Simulation summary

According to r2SCAN+rVV10, the barium germanide BaGe<sub>5</sub> (Imma) has a highest plasma frequency of 7.79 eV and a ratio of the highest to the middle plasma frequency of 2.8.

According to r2SCAN+rVV10, the praseodymium titanium antimonide Pr<sub>3</sub>TiSb<sub>5</sub> (P6<sub>3</sub>/mcm) has a highest plasma frequency of 4.83 eV and a ratio of the highest to the middle plasma frequency of 2.3.

According to r2SCAN+rVV10, KMo6S6 (P-6) has a highest plasma frequency of 3.20 eV and a ratio of the highest to the middle plasma frequency of 10.1.

At the r2SCAN+rVV10 level, the sodium molybdenum telluride NaMo<sub>3</sub>Te<sub>9</sub> (Cm) shows a highest plasma frequency of 2.78 eV and a ratio of the highest to the middle plasma frequency of 2.1.

According to r2SCAN+rVV10, the cesium platinum germanide Cs<sub>3</sub>PtGe<sub>4</sub> (P4<sub>2</sub>/mcm) has a highest plasma frequency of 3.90 eV and a ratio of the highest to the middle plasma frequency of 9.1.